Calculated properties

At the DD-RSH-CAM level, an interstitial K atom in 3R-MoS₂ (#160) shows a shortest K–S bond length, q = 0 of 2.58 Å.